DFT results

Formula  Space group  Case  Method  Result
Ga3Ir2La  Cmcm, #63  (100) surface plane  DFT (r2SCAN)  surface energy σ 1.23 J/m2
Ta2Ti3Cu2O13  C2/c, #15  -  r2SCAN+U  calculated minimum direct energy gap 1.18 eV
Bi2ScEr  P-3m1, #164  -  r2SCAN+rVV10  formation enthalpy -0.94 eV per atom
ZnIr2Ru3Si4  C2/m, #12  -  DFT (r2SCAN)  formation enthalpy -0.53 eV per atom
Bi4Rb2O11  C2/m, #12  -  DFT (r2SCAN)  formation enthalpy -1.08 eV per atom
Cr8PdPb7O32  P1, #1  -  DFT (r2SCAN)  cell volume per atom 14.8 Å³ per atom
Bi2SF4  Cmc2_1, #36  -  r2SCAN+rVV10  K0 52 GPa
Ta5Ge3  I4/mcm  (111) surface  DFT (r2SCAN)  surface energy σ 2.16 J/m2